Simulation summary

[rev-vdW-DF2] Ba2CaIn2Sb4(010) surface (C2/m), 5.1 Å thick layer (remark: doubtful: it includes the strain energy of another functional's geometry): specific surface energy = 0.63 J/m2
[HSE06] AuBaS3Sc(010) surface (P21/m), 9.8 Å thick layer: specific surface energy = 0.41 J/m2
[r2SCAN+D3(BJ)-ATM] CaZn4Al2 (I4/mmm), (101) surface, 8.2 Å film: specific surface energy = 1.05 J/m2
[SCAN+rVV10] Mg2S2SeZn(110) surface (Cmc21), 12.0 Å thick layer (remark: doubtful: it includes the strain energy of another functional's geometry): specific surface energy = 0.59 J/m2
[rMS-RPBEl] In3Pd2Sr2(001) surface (C2/m), 13.9 Å thick layer (remark: doubtful: it includes the strain energy of another functional's geometry): specific surface energy = 0.80 J/m2
[PBEsol] AgCoRu2(11-20) surface (P3m1), 8.1 Å thick layer: specific surface energy = 2.56 J/m2
[PBEsol] BaFGaSb(101) surface (P4/nmm), 8.3 Å thick layer: specific surface energy = 0.36 J/m2
[LDA] CsP2RbZn2(11-20) surface (P-3m1), 6.1 Å thick layer (remark: doubtful: it includes the strain energy of another functional's geometry): specific surface energy = 0.53 J/m2
[r2SCAN] AsIn2N(110) surface (Pmc21), 10.1 Å thick layer: specific surface energy = 0.56 J/m2
[MACE-MPA-0 (machine-learned potential)] GaNi2S3(010) surface (Cc), 5.4 Å thick layer: specific surface energy = 0.47 J/m2
[PET-MAD-S 1.6 (machine-learned potential)] MoNb8(110) surface (I4/mmm), 13.8 Å thick layer: specific surface energy = 2.18 J/m2
[r2SCAN] CuDyOSe(101) surface (P4/nmm), 3.5 Å thick layer (remark: not the ground state; doubtful: the cell isn't fully relaxed): specific surface energy = 0.63 J/m2
[PET-MAD-S 1.6 (machine-learned potential)] BaAg2Zn2 (I4/mmm), (100) surface, 7.1 Å film: specific surface energy = 0.67 J/m2
[r2SCAN+D3(BJ)-ATM] CdGe2O5 (P-1), (100) surface, 9.7 Å film: specific surface energy = 1.40 J/m2
[r2SCAN] Fe2Mn5Ni3(110) surface (P4/mmm), 8.0 Å thick layer: specific surface energy = 2.02 J/m2
[PBEsol] Al2O3 (aluminium oxide) (P63/mmc), (10-10)-oriented surface, 10.5 Å thick layer: specific surface energy = 1.59 J/m2 [experiment: Al2O3 (phase not stated): mean surface energy = 0.905 J/m² (polycrystal)]